Computed values

periclase (magnesium oxide), Mg vacancy paired with Ti substituting for Mg (VMg–TiMg), spin-1/2 center with charge -1, near-Cs symmetry by PBEsol on HSE06 geometries → total spin population on the Mg atoms 0.03 electrons, total spin population on the O atoms 0.12 electrons, total spin population on the Ti atoms 0.85 electrons